DFT results

Calculations on NbO(AsO₄) [P4/n] (carriers: holes) with HSE06 yield a hole mass mh along the lowest-mass direction with the HSE06 hybrid functional of 1.70 m₀, a largest eigenvalue of the HSE06 hole effective mass tensor of 4.58 m₀, an assured DOS mass md* for holes from HSE06 of 7.38 m₀, a valence-band Nv*K* at the HSE06 level of 4.9, an assured hole complexity factor calculated with the HSE06 hybrid functional of 4.9 and a smallest HSE06 direct gap between the top two valence bands near the band edge of 0.00 eV.
Calculations on spinel CuInSnS₄ [Imma] (carriers: holes) with HSE06 yield a hole mass mh along the lowest-mass direction with the HSE06 hybrid functional of 0.76 m₀, a largest eigenvalue of the HSE06 hole effective mass tensor of 1.23 m₀, an assured DOS mass md* for holes from HSE06 of 1.97 m₀, a valence-band Nv*K* at the HSE06 level of 7.5, an assured hole complexity factor calculated with the HSE06 hybrid functional of 2.8 and a smallest HSE06 direct gap between the top two valence bands near the band edge of 0.01 eV.